Simulation summary

Calculations on a surface Ru atom (bonded to H and 9 Ru, and to C of the adsorbate; 0.1 Å above the adsorbate-free surface's top heavy atom) beside reacted MeCHO (split into C2H3O (on Ru) and H (on Ru)) on bare Ru(0001) (coverage 0.99 per nm²) with r2SCAN on r2SCAN+rVV10 geometries (remark: other products may be lower) yield a net Bader charge of the ruthenium atom in the ground state of 0.14 e and a QTAIM charge of Ru in the presence of the core hole, including the hole's charge of -0.18 e.